PET-MAD-S 1.6 (machine-learned potential) gives Fe$_{2}$SiP(010) surface in Pmc2$_{1}$ (11.8 Å thick film) a surface energy of 3.62 J/m². PET-OMat-S+D3(BJ) (machine-learned potential) gives substitutional scandium on the hafnium site (next to 1 S and 5 Se) in a sheet of Hf$_{2}$ZrS$_{2}$Se$_{4}$ (1 in every 6 substituted) a substitution energy of 0.02 eV. DFT-PBE predicts that neutral tin on the germanium site in SnGe in R$\bar{3}$m (simulation box of 28 atoms) has a density of states within about 0.4 eV of the Fermi level of 0.081 states/eV per atom. DFT-PBE predicts that substitutional yttrium on the zirconium site in HZO in Pban (1 in every 4 substituted) has a substitution energy of 2.06 eV. r2SCAN+D4 gives a two-dimensional structure of Sb$_{4}$Se$_{3}$Te$_{3}$ in Pm (2-layer) a calculated smallest direct gap of 0.532 eV. PBE+D3(BJ) predicts that As substituting for Se (site 4 of 4) in WSSe in Cm (12.5% As) has a lattice constant a of 25.44 Å, a lattice constant b of 3.217 Å, a lattice constant c of 5.565 Å, a mean distance from the doped site to its 3 nearest neighbours of 2.553 Å and a change in volume per atom of -0.469 %. DFT (LDA) gives Sn$_{4}$GeSeTe$_{4}$(11$\bar{2}$0) surface in R3m (4.4 Å thick film) an ionization potential of 4.95 eV. PBE0@PBE gives cubic zinc(II) selenide a calculated widest gap near the Fermi level of 3.110 eV and a calculated gap between filled and empty levels of 3.110 eV. In experiments on it, the band gap is 2.67 eV (zincblende). DFT-PBE gives a (11$\bar{2}$0) slab of Cd$_{2}$PCl (≈9-Å-thick layer, indices in the ordered crystal's lattice basis) an ionization potential of 5.31 eV. DFT-r2SCAN predicts that Cd$_{2}$Zn$_{8}$Te$_{3}$S$_{3}$Se$_{4}$ in Pm (remark: doubtful: it includes the strain energy of another functional's geometry) has an energy of mixing from CdZn4S3Se2 and CdZn4Te3Se2 in the Cm structure of 9.525 meV/atom. SevenNet-0 (machine-learned potential) gives NaLiTa$_{2}$O$_{6}$ in R3 an elastic constant C44 of 60.59 GPa, a highest zone-centre vibration of the computed cell of 906.6 cm⁻¹, a Poisson's ratio (Hill average) of 0.241, a longitudinal speed of sound in a polycrystal of 5.229 km/s, a transverse speed of sound in a polycrystal of 3.055 km/s and an elastic Debye temperature of 444.4 K. DFT-PBEsol gives the (10-10) surface of CsCdBr3 in P63/mmc (13.2 Å film) an ionization potential of 5.73 eV. DFT-PBEsol predicts that YScAl4N6 in Pm has a density of 4.533 g/cm³, a mean distance to the nearest neighbour of 2.091 Å, a lattice constant a of 5.261 Å, a lattice constant b of 3.047 Å, a lattice constant c of 7.446 Å and a β of the conventional cell of 90.16 °. PBE+D3(BJ) gives Ti$_{3}$Se$_{4}$Te$_{2}$ in P$\bar{3}$m1 a lattice constant a of 3.542 Å and a lattice constant c of 18.20 Å. DFT-PBEsol gives Cd4SeTe3 in P3m1 a lattice constant a of 4.522 Å and a lattice constant c of 14.80 Å. PBE+D3 predicts that a two-dimensional structure of Bi$_{2}$Sb$_{2}$Se$_{3}$Te$_{3}$ in Cm (1-layer-thick film) (remark: doubtful: it includes the strain energy of another functional's geometry) has an energy of formation of -0.17 eV per atom. DFT-PBE predicts that TiCrP(10$\bar{1}$0) surface in P$\bar{6}$2m (22.2 Å thick film) (remark: doubtful) has a surface energy of 2.51 J/m². DFT-PBEsol gives MnSTe(100) surface in Pca2$_{1}$ (5.9 Å thick film) a net moment of 1.01 μB per atom. DFT-r2SCAN gives substitutional gallium on the magnesium site in chalcopyrite magnesium silicon nitride in I$\bar{4}$2d (1 in every 10 substituted) a lattice constant a of 4.547 Å, a lattice constant c of 8.131 Å, a mean distance from the doped site to its 4 nearest neighbours of 2.013 Å and a change in volume per atom of -0.327 %. DFT-PBE predicts that W$_{2}$Mo$_{3}$ in C2/m has a density of states within about 0.2 eV of the Fermi level of 0.521 states/eV per atom. DFT-PBE gives Pt$_{4}$NiSi$_{5}$ in P3m1 a lattice constant a of 3.787 Å and a lattice constant c of 12.94 Å. DFT-PBE predicts that tantalum(V) oxide in Cmmm has a calculated widest gap near the Fermi level of 2.219 eV and a calculated gap between filled and empty levels of 2.219 eV. Measurements on Ta2O5 (phase not stated) find a band gap of 3.9 eV. DFT-PBE predicts that CdZn$_{2}$Se$_{3}$(10$\bar{1}$0) surface in P6$_{3}$mc (7.1 Å thick film) (remark: doubtful: it includes the strain energy of another functional's geometry) has a surface energy of 0.29 J/m². HSE06@PBE gives the (100) surface of BaHCl in P4/nmm (10.9 Å film) an electron affinity of 0.95 eV.